Calculations on Co1 Fe1 (Amm2) with DFT-PBEsol (remark: doubtful) yield a mean distance from Fe to its 12 nearest neighbours of 2.416 Å.